When an interstitial Cl atom in RuO2 (space group P4_2/mnm) (minimum-energy configuration, Cl_O plus kicked-out O, Cl coordination 3 Ru + 8 O, off-lattice host O, Cl2(g) as the Cl reservoir) is calculated with r2SCAN meta-GGA (remark: not checked against measurements; run without spin, though r2SCAN would give the crystal moments), the solution energy without ZPE correction is 5.16 eV and the dissolution energy including zero-point vibrational energy is 5.21 eV.
We ran HSE06 hybrid DFT on an interstitial Na atom in alpha-NbO2 (space group I4_1/a) (remark: a lower state may be missing; this method missed its lab check) and found that its most positive stable charge state is 1 e and its lowest stable charge state q is 0.00 e.
When interstitial Ti in Dy2O3 (space group Ia-3) is calculated with HSE06 hybrid DFT, the distance between Ti and its nearest neighbor O in the +4 charge state is 1.80 Å, the distance between Ti and its nearest neighbor O in the +3 charge state is 1.99 Å, the distance between Ti and its nearest neighbor O in the +2 charge state is 2.17 Å, the distance between Ti and its nearest neighbor O in the +1 charge state is 2.25 Å, the distance between Ti and its nearest neighbor O in the -1 charge state is 2.19 Å and the distance between Ti and its nearest neighbor O in the -2 charge state is 2.16 Å.
When the gas-phase ligand exchange Ti(N(CH3)2)3Cp + AlCl3 → Ti(N(CH3)2)3Cl + AlCpCl2 is calculated with transition-state theory with Eckart tunneling on PW6B95-D3(BJ)//ωB97X-D3(BJ) (remark: not checked against measurements; a lower saddle may exist; a far lower saddle may exist; the pair may be trapped as a complex; another path may be far faster), the log10 k_HPL at 100 °C (k in cm³/molecule/s) is -15.8, the log10 k_HPL at 200 °C (k in cm³/molecule/s) is -15.8, the log10 k_HPL at 300 °C (k in cm³/molecule/s) is -15.8 and the log10 k_HPL at 400 °C (k in cm³/molecule/s) is -15.8.
We ran transition-state theory on HSE06-D3(BJ)//r2SCAN+rVV10 on the etch step (*N)SiF3 + H2O(g) → *NH + SiF3(OH)(g) (H2O breaking the last Si-N back bond; once the site has reacted with 2 HF) on (0001) surface of β-Si3N4 terminated by F (6.0 nm⁻²) and NH (6.0 nm⁻²) (lateral cell size: 1.50 nm²) (remark: r2SCAN+rVV10 missed its lab check on barriers) and found that its log₁₀[r(1 Torr, 25 °C)/s⁻¹] for reaction from the gas phase (r per free site) is -16.0, its log₁₀[r(1 Torr, 250 °C)/s⁻¹] for reaction from the gas phase (r per free site) is -8.4, its log₁₀[r(1 Torr, 600 °C)/s⁻¹] for reaction from the gas phase (r per free site) is -4.3, its log₁₀[k(25 °C)/s⁻¹] for reaction from the adsorbed complex is -13.1, its log₁₀[k(250 °C)/s⁻¹] for reaction from the adsorbed complex is -2.9 and its log₁₀[k(600 °C)/s⁻¹] for reaction from the adsorbed complex is 2.6.
When Si-Si bond cleavage in SiH2(SiH3)-SiH3 (a cluster model of silicon) by HF2⁻ in aqueous solution (4 extra explicit H2O, [etchant] = 1 M, direct, adduct-free alternative to the lowest pathway found) is calculated with LC-ωPBE-D3(BJ)/SMD//B3LYP-D4 (remark: this method missed its lab check), the Gibbs free energy of activation ΔG‡ at 25 °C for the greatest climb from the reactants or any previously reached minimum is 120.3 kJ/mol.
When an O atom (bonded to 3 Ga and 1 Zn; to 2 Ga and 1 Zn without the defect; 3.86 Å from the defect) at interstitial H (charge +1; as a hydroxyl; nearest metals Ga at 2.4 Å, Ga at 2.4 Å, Zn at 2.5 Å, Zn at 2.6 Å and Zn at 2.9 Å) in amorphous Ga-Zn oxide (Ga:Zn = 1:1) is calculated with HSE06 on r2SCAN geometries (remark: such values missed their lab check; a learned potential made the glass), the C_Q(¹⁷O) is 3.42 MHz.
We ran rev-vdW-DF2 on an ordered monolayer of the alkyne C10H18 (C-H* + R-C≡CH → C-CH=CHR*, R = octyl) on diamond(111) with each outermost C atom bearing one H (remark: not checked against measurements; a small difference, which magnifies errors) and found that its differential reaction energy per molecule from 3.65 to 4.56 molecules/nm² (negative = favorable) is -1.9 eV and its differential reaction energy per molecule from 4.56 to 5.21 molecules/nm² (negative = favorable) is -1.8 eV.
When the reaction MoH2(Cp)* → MoH(Cp)* + H* on Mo(321) is calculated with r2SCAN+rVV10//rev-vdW-DF2 (remark: the same calculation in rev-vdW-DF2 missed its lab check), the E_a from the adsorbed reactant is 0.28 eV.
We ran rev-vdW-DF2 on subsurface interstitial B under the Al-terminated γ-TiAl(110) surface (indices of the four-atom cell, 1.5 B atoms/nm², most stable site up to 2.15 Å deep) and found that its largest shift in a host atom's position is 0.26 Å and its host-lattice strain energy is 0.36 eV.
We ran G0W0@ωB97X-D3(BJ)//ωB97X-D3(BJ) on gaseous W(CO)5(thf) (name: pentacarbonyl(tetrahydrofuran)tungsten) (remark: not checked against measurements) and found that its ionization energy of occupied level 19, counted from the highest, degenerate levels grouped is 18.1 eV, its ionization energy of occupied level 20, counted from the highest, degenerate levels grouped is 18.3 eV, its ionization energy of occupied level 21, counted from the highest, degenerate levels grouped is 18.9 eV, its ionization energy of occupied level 22, counted from the highest, degenerate levels grouped is 20.8 eV, its ionization energy of occupied level 23, counted from the highest, degenerate levels grouped is 20.8 eV and its ionization energy of occupied level 24, counted from the highest, degenerate levels grouped is 24.9 eV.
When an O atom (bonded to 2 In and 1 Ga; 3.28 Å from the defect) at an O vacancy with one H 3.2 Å away (charge -1; as H on metal; the missing O was bonded to 4 In; the metals nearest to the vacant site are In at 1.8 Å, In at 1.8 Å, In at 2.4 Å, In at 3.8 Å and In at 3.8 Å) in a-InGaO (In:Ga = 3:1) is calculated with r2SCAN meta-GGA (remark: such values missed their lab check; a learned potential made the glass; metals trap two of the electrons, and in HSE06 such forms are almost never as stable as charge +1), the C_Q(¹⁷O) is 4.94 MHz and the quadrupole asymmetry parameter η is 0.20.